[DFT-r2SCAN] monoclinic HfO2 [P21/c], Si on Hf's site next to interstitial H, charge -1, C1 symmetry, atom: the defect's H, with 1 Si as neighbours: single-atom (Einstein) wavenumber (stiffest axis, with all other atoms held) = 2695 cm-1, single-atom (Einstein) wavenumber (middle axis, with all other atoms held) = 930 cm-1, single-atom (Einstein) wavenumber (softest axis, with all other atoms held) = 889 cm-1
[DFT-r2SCAN] 4H-CSi, fluorine-on-carbon substitution, 4H polytype, charge +3, Cs symmetry, atom: the defect's F, with 4 Si as neighbours: single-atom (Einstein) wavenumber (stiffest axis, with all other atoms held) = 251 cm-1, single-atom (Einstein) wavenumber (middle axis, with all other atoms held) = 222 cm-1, single-atom (Einstein) wavenumber (softest axis, with all other atoms held) = 208 cm-1
[DFT-r2SCAN] diamond cubic Si [Fd-3m], B on Si's site next to interstitial Fe, charge 0, C3v symmetry, atom: the defect's B, with 4 Si and 1 Fe as neighbours (remark: further local modes may be missing): single-atom (Einstein) wavenumber (stiffest axis, with all other atoms held) = 606 cm-1, single-atom (Einstein) wavenumber (middle axis, with all other atoms held) = 498 cm-1, single-atom (Einstein) wavenumber (softest axis, with all other atoms held) = 496 cm-1
[DFT-r2SCAN] alpha-quartz O2Si [#154], interstitial boron atom, charge +3, C2 symmetry, atom: the defect's B, with 4 O as neighbours: single-atom (Einstein) wavenumber (stiffest axis, with all other atoms held) = 920 cm-1, single-atom (Einstein) wavenumber (middle axis, with all other atoms held) = 730 cm-1, single-atom (Einstein) wavenumber (softest axis, with all other atoms held) = 708 cm-1
[PBEsol at r2SCAN's lattice] beta-Si3N4 [P63/m], Ge on Si's site next to P on Si's site, charge +1, C1 symmetry, atom: the defect's P, with 4 N as neighbours: single-atom (Einstein) wavenumber (stiffest axis, with all other atoms held) = 643 cm-1